Nb₂HfGe [Cmcm, no. 63] by PBEsol => lowest optical phonon at the zone centre (negative if imaginary) 57.21 cm⁻¹
Al₄PdIr₂La [R-3m, no. 166] by r²SCAN => lattice constant a 4.235 Å, lattice constant c 27.26 Å, density 8.679 g/cm³, mean distance to the nearest neighbour 2.617 Å, shortest distance between two atoms 2.507 Å
GdPt2In [P63/mmc] by HSE06 => density of states within about 0.2 eV of the Fermi level 0.430 states/eV per atom, spin polarisation near the Fermi level 7.02 %, largest spin moment on one atom 7.124 μB
SrZn2Al6 [P4/mmm], Ba substituting for Sr, 1 in 4 by r2SCAN+SOC => substitution energy 0.37 eV
InB₄N₄P [R3m, no. 160], neutral antisite N on the P sublattice (NP), 40-atom cell by TASK => density of states within about 0.4 eV of the Fermi level 0.105 states/eV per atom
NdSF [P4/nmm], (001) surface, 13.6 Å film by r²SCAN (remark: doubtful: the cell isn't fully relaxed) => magnetic moment 1.00 μB per atom
AlW₂, slab model of the (11-20) surface, about 13 Å thick ({110} on the underlying cubic axes), with Pt for the outermost Al by WC => work function 5.19 eV
Au₂Nb₃ [I4/mmm, no. 139], Co at the Au position (CoAu), 10% Co by BEEF-vdW => density of states within about 0.4 eV of the Fermi level 0.745 states/eV per atom
SnGe2Se2Te [Cmc21], (110) surface, 17.1 Å film by HSE06 => calculated smallest direct gap 1.224 eV
Co₃Fe₂ [I4/mmm, no. 139], Ir at the Co position (IrCo) (8-fold site), 1 in 15 by r²SCAN => substitution energy 0.13 eV
tetragonal AlPt₃ [P4/mbm, no. 127], Mg at the Al position (MgAl), 1 in 8 by r2SCAN+SOC => density of states within about 0.4 eV of the Fermi level 0.541 states/eV per atom
Ag₂Nb [P6/mmm, no. 191] by r²SCAN => density of states within about 0.4 eV of the Fermi level 0.377 states/eV per atom
Zn₃Ag₃Mg [P6₃/m, no. 176] by HSE12 => calculated band gap 0.00 eV
ordered W₀.₂₅Mo₀.₇₅STe [Cm, no. 8], neutral Te-site vacancy (VTe) (site 1 of 4), 24-atom cell by rVV10 (remark: doubtful) => net spin moment of the cell 0.124 μB, largest spin moment on one atom 0.051 μB
NbCoAl5 [P4/mmm], Ir substituting for Co, 1 in 4 by LDA (remark: doubtful: it includes the strain energy of another functional's geometry) => substitution energy -0.50 eV
Ga₂InP₂As [P3m1, no. 156], Se at the As position (SeAs) (site 2 of 2), 1 in 6 by r²SCAN (remark: doubtful) => substitution energy 0.61 eV
LaCoPbGeSi [Imm2] by r²SCAN => volume 20.6 Å³ per atom
Y3In3Se5S [Cm] by r²SCAN (remark: doubtful) => electron effective mass 0.59 electron masses
CuNiBa₆ [P-31c, no. 163], (10-10) surface plane, 13.2 Å film by SevenNet-l3i5 (machine-learned potential) => surface energy 0.11 J/m²
double perovskite NbLa₂LiO₆, (010) surface plane, 11.5 Å film by HSE06 => ionization energy 6.47 eV
Ba₂As [Pnma, no. 62], Sn at the As position (SnAs), 1 in 8 by PBEsol => substitution energy 0.73 eV
ordered W₀.₅Mo₀.₅S₁.₅Te₀.₅ [R3m, no. 160], Bi at the Te position (BiTe), 1 in 4 by LDA (remark: doubtful: the moment doesn't fit the electron count, so bands are partly filled on this k-mesh) => calculated widest gap near the Fermi level 0.294 eV, calculated gap between filled and empty levels 0.000 eV
Ir₈Mo [I4/mmm, no. 139] by PBEsol (remark: without LO-TO splitting) => highest zone-center phonon 226 cm⁻¹
Al2NP [P3m1], Se substituting for P (site 2 of 2), 1 in 8 by MACE-MPA-0 (machine-learned potential) => substitution energy -0.33 eV
FeLaSi₃ [I4mm, no. 107], (100) surface plane, 4.1 Å film by HISS => density of states within about 0.2 eV of the Fermi level 0.151 states/eV per atom, spin polarisation near the Fermi level -0.73 %, largest spin moment on one atom 2.879 μB
NiRu₃W₂ [P1, no. 1] by r2SCAN+rVV10 => volume 13.8 Å³ per atom
La₂S₃ [C2/m, no. 12], Bi at the S position (BiS) (site 2 of 2), 16.7% Bi by r²SCAN => net spin moment of the cell 1 μB, largest spin moment on one atom 0.561 μB
YRu2CP [C2/c] by HSE06 => density of states within about 0.4 eV of the Fermi level 0.268 states/eV per atom
CoMn₃V₂Si₂ [R3m, no. 160], Pt at the Co position (Pt(Co)), 1 in 4 by r²SCAN => density of states within about 0.4 eV of the Fermi level 0.501 states/eV per atom
AcOCl [P4/nmm, no. 129], neutral Ac-site vacancy (VAc), 24-atom cell by mBJ => net spin moment of the cell 3 μB, largest spin moment on one atom 0.633 μB
CoV₈ [I4/mmm, no. 139] by PBEsol => bulk modulus 209 GPa
Pd₅RuGeSi₂ [Amm2, no. 38], (110) surface plane, 3.5 Å film by r²SCAN => mean distance to the nearest neighbour 2.356 Å, distance between the film's outermost nuclei 2.693 Å, shortest distance between two atoms 2.254 Å